Calculated properties

compound  space group  case  theory  remark  result
W3MoS5Te3  No. 6  Vac_S^0 (site 5 of 5), 24-atom cell, from the pure elements  TM  doubtful: it includes the strain energy of another functional's geometry  formation energy 3.88 eV
GaAl4N2P3  No. 119  -  r2SCAN  -  theoretical band gap 0.24 eV
Bi6Sb4SeS  C2/m  -  HSE06  -  volume 29.9 Å³/atom
Nb4MnFe3  No. 229  -  PBEsol  -  volume 13.9 Å³/atom